Simulation summary

Q: What does r²SCAN give for Ag2Zn5Ga5 in C2/m?
A: The electronic density of states at the Fermi level N(EF) is 0.28 per eV per atom.

Task: estimate the r²SCAN result for Zr5InSb2 in I4/mcm.
Answer: electronic density of states at the Fermi level N(EF) 0.55 per eV per atom

Task: estimate the r²SCAN result for TiTaNb3 in C2/m.
Answer: electronic density of states at the Fermi level N(EF) 1.42 per eV per atom

Task: estimate the r²SCAN result for SrRu2Ge2B in P4/mmm.
Answer: electronic density of states at the Fermi level N(EF) 0.35 per eV per atom

Q: What does r²SCAN give for Y5Ge3S in P63/mcm?
A: The electronic density of states at the Fermi level N(EF) is 0.44 per eV per atom.

Q: What does r²SCAN give for La2Ni3ZnSi4 in P-4m2?
A: The electronic density of states at the Fermi level N(EF) is 0.39 per eV per atom.

Q: What does r²SCAN give for BaAu5Si2 in Pnma?
A: The electronic density of states at the Fermi level N(EF) is 0.28 per eV per atom.

Q: What does r²SCAN give for Y6RhIr5 in Cmmm?
A: The electronic density of states at the Fermi level N(EF) is 0.28 per eV per atom.

Q: What does r²SCAN give for AmPt in Cmcm?
A: The electronic density of states at the Fermi level N(EF) is 1.28 per eV per atom.

Task: estimate the r²SCAN result for ZrNiCuAl in P63mc.
Answer: electronic density of states at the Fermi level N(EF) 0.52 per eV per atom

Q: What does r²SCAN give for Sr2MgCu2 in Immm?
A: The electronic density of states at the Fermi level N(EF) is 0.56 per eV per atom.

Task: estimate the r²SCAN result for Fe4Ni7Cu in P-1.
Answer: electronic density of states at the Fermi level N(EF) 0.71 per eV per atom

Task: estimate the r²SCAN result for Ba2Mg2Ag in C2/c.
Answer: electronic density of states at the Fermi level N(EF) 0.87 per eV per atom

Task: estimate the r²SCAN+rVV10 result for CuMnSn2Te5 in Cmc21.
Answer: electronic density of states at the Fermi level N(EF) 0.49 per eV per atom

Q: What does r²SCAN give for La8InGa2 in C2/m?
A: The electronic density of states at the Fermi level N(EF) is 0.84 per eV per atom.

Q: What does r²SCAN+rVV10 give for Ti2AsSe6 in C2/m?
A: The electronic density of states at the Fermi level N(EF) is 0.28 per eV per atom.